According to r²SCAN, a Ti<sub>Al</sub><sup>0</sup> center (8-fold site) in Al<sub>3</sub>Co<sub>2</sub>Ti (space group P4/mmm, tetragonal) (24 atoms per supercell) has an average outward displacement of the defect's nearest neighbors of 0.011 Å and a max. displacement of host atoms of 0.027 Å.
At the r²SCAN level, GdSn2 (space group Cmcm) shows an E<sub>form</sub> of -0.61 eV atom⁻¹.
According to r²SCAN, Pb substituting for Nb (12-fold site) in Nb3B2 (space group P4/mbm) (16.7% Pb) has a N(E) within ~0.4 eV of E<sub>F</sub> of 0.459 states/eV per atom.
At the r²SCAN level, the (111) surface of In<sub>3</sub>Sn (space group Pm-3m, cubic) (t<sub>film</sub> = 8.1 Å) shows a nearest-neighbor distance averaged over all atoms of 3.292 Å, a z<sub>max</sub> − z<sub>min</sub> of the slab's atomic positions of 5.574 Å and a minimum distance between any two atoms of 3.221 Å.
According to GGA-PBEsol, a Ga<sub>Mg</sub> center in CuMgP (space group P6<sub>3</sub>/mmc, hexagonal) (12.5% Ga doping) has a N(E) within ~0.4 eV of E<sub>F</sub> of 0.168 states/eV per atom.
At the rev-vdW-DF2 level, a free-standing 2D crystal of AsNbSe<sub>5</sub> (space group P2<sub>1</sub>/m, monoclinic) (thickness 1 layer) shows a work function Φ of 4.86 eV.
According to GGA-PBEsol, AlPt<sub>2</sub> (space group Pnma, orthorhombic) has a mean atomic volume of 14.4 Å^3/atom.
According to r²SCAN, the (111) surface of Mg2Sc6O (space group Fm-3m) (15.6 Å film) has a work function Φ of 3.90 eV.
According to GGA-PBEsol, a Ti<sub>Ru</sub><sup>0</sup> center in RuTi<sub>2</sub>Zn (space group P4/mmm, tetragonal) (relative to the pure elements, supercell of 32 atoms) has an energy of formation of 1.70 eV.
According to r²SCAN, the (10-10) surface of BiKPb (space group P6<sub>3</sub>mc, hexagonal) (t<sub>film</sub> = 12.1 Å) has a nearest-neighbor distance averaged over all atoms of 3.223 Å, a z<sub>max</sub> − z<sub>min</sub> of the slab's atomic positions of 11.41 Å and a minimum distance between any two atoms of 2.994 Å.
At the r²SCAN level, In5AlN3P3 (space group P3m1) shows a N(E) within ~0.4 eV of E<sub>F</sub> of 0.055 states/eV per atom.
At the optB88-vdW level, a P<sub>N</sub> center (site 7 of 7) in Al<sub>3</sub>GaIn<sub>3</sub>N<sub>7</sub> (space group Cm, monoclinic) (on 1 of 21 sublattice sites) shows a theoretical largest gap near E<sub>F</sub> of 0.581 eV and a theoretical E<sub>LUMO</sub> − E<sub>HOMO</sub> of 0.581 eV.
At the r²SCAN level, Fe<sub>6</sub>Ga<sub>6</sub>Mn (space group Immm, orthorhombic) shows a N(E) within ~0.4 eV of E<sub>F</sub> of 0.397 states/eV per atom, a spin polarization near E<sub>F</sub> of -11.04 % and a largest local spin magnetic moment μ<sub>spin</sub> of 3.846 μB.
At the HSE level, a Sb<sub>Nb</sub> center (5-fold site) in Ba<sub>2</sub>Nb<sub>5</sub>O<sub>9</sub> (space group P4/mmm, tetragonal) (on 1 of 10 sublattice sites) shows a N(E) within ~0.4 eV of E<sub>F</sub> of 0.160 states/eV per atom.
According to GGA-PBEsol, a neutral O interstitial in Hf4GePN2 (space group P-6m2) (32-atom cell) has a N(E) within ~0.4 eV of E<sub>F</sub> of 0.305 states/eV per atom.
According to rev-vdW-DF2, Br<sub>2</sub>Cl<sub>4</sub>HOs (space group C2/m, monoclinic) has a largest local spin magnetic moment μ<sub>spin</sub> of 1.817 μB and an OsHBr<sub>6</sub>–OsHCl<sub>6</sub> mixing energy (C2/m endmembers as reference) of 6.230 meV atom⁻¹.